crystal	space group	system	functional	result
tetragonal Li6NBr3	I4/m, No. 87	-4.5% uniaxial strain along [100], other dimensions held	DFT-PBE	nearest-neighbor distance averaged over all atoms 2.130 Å; min. Li–1NN distance 1.899 Å; largest Li–ligand distance in the first coordination shell 1.916 Å
Sn3V2O8	-	2D sheet, +1.2% biaxial strain in its plane	DFT-PBE	nearest-neighbor distance averaged over all atoms 1.823 Å; thickness t measured between outermost atomic centres 4.914 Å; min. O–1NN distance 1.713 Å; largest O–ligand distance in the first coordination shell 1.767 Å
LaBiSc2O6	P3m1	on the lattice of LaYSc2O6	DFT-PBE	nearest-neighbor distance averaged over all atoms 2.191 Å; average Bi-site bond length (7 nearest neighbors) 2.449 Å
orthorhombic Si3GeSn2	Imm2, No. 44	+1.6% uniaxial strain along [001], other dimensions held	DFT-r2SCAN	nearest-neighbor distance averaged over all atoms 2.494 Å; min. Ge–1NN distance 2.457 Å; largest Ge–ligand distance in the first coordination shell 2.621 Å
monoclinic CdMnS2	Cm, No. 8	on the lattice of CdZnS2	DFT-PBEsol	nearest-neighbor distance averaged over all atoms 2.380 Å; average Mn-site bond length (4 nearest neighbors) 2.354 Å
rhombohedral Si3Ge3N8	R3, No. 146	+4.5% uniaxial strain along [0001], other dimensions held	DFT-PBEsol	nearest-neighbor distance averaged over all atoms 1.790 Å; min. Si–1NN distance 1.766 Å; largest Si–ligand distance in the first coordination shell 1.808 Å
monoclinic Cu2InGaO4	P2/m, No. 10	on the lattice of Cu2InAlO4	DFT-PBEsol	nearest-neighbor distance averaged over all atoms 1.869 Å; average Ga-site bond length (6 nearest neighbors) 1.992 Å
orthorhombic KLaRu2O6	Amm2, No. 38	+3.6% biaxial strain in the (001) plane, other dimensions held	DFT-PBEsol	nearest-neighbor distance averaged over all atoms 2.118 Å; min. Ru–1NN distance 1.895 Å; largest Ru–ligand distance in the first coordination shell 2.098 Å
monoclinic AgAlSb4O12	P2/m, No. 10	+6.75% shear strain between [100] and [010]	DFT-PBEsol	nearest-neighbor distance averaged over all atoms 1.988 Å; min. Ag–1NN distance 2.240 Å; largest Ag–ligand distance in the first coordination shell 2.402 Å
orthorhombic RuNbO4	Cmmm, No. 65	+2.25% shear strain between [100] and [001]	DFT-PBE	nearest-neighbor distance averaged over all atoms 2.012 Å; min. Nb–1NN distance 2.006 Å; largest Nb–ligand distance in the first coordination shell 2.017 Å
MoSnS4	-	2D sheet	DFT-PBE	nearest-neighbor distance averaged over all atoms 2.452 Å; thickness t measured between outermost atomic centres 2.865 Å; unit-cell edge length a 3.472 Å; b 6.509 Å; average Mo-site bond length (6 nearest neighbors) 2.436 Å
orthorhombic NbCoAl	Amm2, No. 38	+1% uniaxial strain along [010], other dimensions held	DFT-PBEsol	nearest-neighbor distance averaged over all atoms 2.484 Å; min. Nb–1NN distance 2.668 Å; largest Nb–ligand distance in the first coordination shell 3.271 Å